{"formula": "monoclinic Nb₂VSe₄(010) slab", "sg": "#12", "case": "5.2 Å film", "xc": "LDA", "remark": "not the ground state", "net magnetic moment μ [μB/atom]": 0.10}
{"formula": "triclinic CuTa₂O₆(001) slab", "sg": "#2", "case": "11.9 Å film", "xc": "r2SCAN+D3(BJ)-ATM", "remark": "not the ground state", "conduction band minimum below the vacuum level [eV]": 3.85}
{"formula": "orthorhombic Ti₂Pt₃(001) slab", "sg": "#63", "case": "9.2 Å film", "xc": "r2SCAN", "surface energy σ [J/m2]": 1.66}
{"formula": "Cu2C3S3", "sg": "P-1", "case": "Sb substituting for C (site 1 of 3), 1 in 12", "xc": "HSE06", "remark": "doubtful: it includes the strain energy of another functional's geometry", "energy of substitution [eV]": 2.97}
{"formula": "MgLa₂HfO₆", "case": "(11-20)-cut slab, about 11 Å thick", "xc": "HSEsol+SOC", "computed smallest direct gap [eV]": 5.246}
{"formula": "ThOsSi3", "sg": "I4mm", "case": "(100) surface, 10.5 Å film", "xc": "r2SCAN", "average nearest-neighbor distance ⟨dNN⟩ [Å]": 2.501, "film thickness (nucleus to nucleus) [Å]": 8.630, "minimum distance between any two atoms [Å]": 2.296}
{"formula": "MgIn2", "sg": "Cm", "case": "(010) surface, 5.0 Å film", "xc": "WC", "work function Φ [eV]": 3.70}
{"formula": "IrCu3Al6", "case": "(11-20) film, about 8 Å thick, with Ga for the outermost Al", "xc": "r2SCAN", "work function Φ [eV]": 4.75}
{"formula": "rhombohedral ScV₃O₆", "sg": "#146", "xc": "PBEsol", "net magnetic moment μ [μB/atom]": 0.60}
{"formula": "monoclinic SrCrF₅", "sg": "#15", "case": "Cl_{F} (site 3 of 3), 1 in 20", "xc": "r2SCAN", "computed max. energy gap near EF [eV]": 2.280, "computed E_LUMO − E_HOMO [eV]": 2.280}
{"formula": "InGa7As8", "sg": "Pm", "case": "neutral H interstitial, 32-atom cell, from the pure elements", "xc": "PET-MAD-S 1.6+D3(BJ) (machine-learned potential)", "defect formation energy [eV]": 1.22}
{"formula": "rhombohedral NiCuAl₃(11-20) slab", "sg": "#160", "case": "8.3 Å film", "xc": "HISS", "DOS within ~0.2 eV of EF [states/eV per atom]": 0.328}
{"formula": "orthorhombic Pd₆CuZn₂(100) slab", "sg": "#69", "case": "6.0 Å film", "xc": "r2SCAN", "average nearest-neighbor distance ⟨dNN⟩ [Å]": 2.548, "film thickness (nucleus to nucleus) [Å]": 4.094, "minimum distance between any two atoms [Å]": 2.511}
{"formula": "triclinic Ba₂Cd₂SeS₃O₁₆", "sg": "#1", "xc": "PBEsol", "remark": "doubtful", "hole conductivity effective mass (directional harmonic mean) [m0]": 3.339}
{"formula": "tetragonal MnIr₂Co", "sg": "#119", "xc": "MACE-MPA-0 (machine-learned potential)", "C44 [GPa]": 172.7, "Poisson's ratio νH in the Hill approximation": 0.259, "polycrystalline P-wave velocity [km s⁻¹]": 5.321, "aggregate shear-wave velocity VS [km s⁻¹]": 3.035, "θD from elastic constants [K]": 425.9}
{"formula": "K2HgTe2", "sg": "C2/m", "case": "(010) surface, 14.1 Å film", "xc": "LDA", "computed bandgap energy [eV]": 1.49}